## RuCuAl₄ intermetallic [No. 97]
PET-OMat-S (machine-learned potential) results
softest optical mode frequency at q = 0 (negative if unstable): 101.5 cm-1

## NaYAsBr [P4/mmm]
r2SCAN results
softest optical mode frequency at q = 0 (negative if unstable): 70.74 cm-1

## ordered HfS₁.₅Se₀.₅, 2D sheet, uniaxial strain εyy = +3%, y in-plane and ⊥ shortest lattice vector
PET-OMat-S+D3(BJ) (machine-learned potential) results
softest optical mode frequency at q = 0 (negative if unstable): 47.93 cm-1

## Mo₂RuCo intermetallic [No. 123]
PBEsol results
softest optical mode frequency at q = 0 (negative if unstable): 143.8 cm-1